HSE06 run on 2H-molybdenum(IV) telluride (P6_3/mmc), substitutional Bi on the Te site (BiTe) finished: nearest-neighbour Bi–Mo distance, charge state 0 = 2.81 angstrom, Bi dopant offset from the lattice site at q = 0 = 0.21 angstrom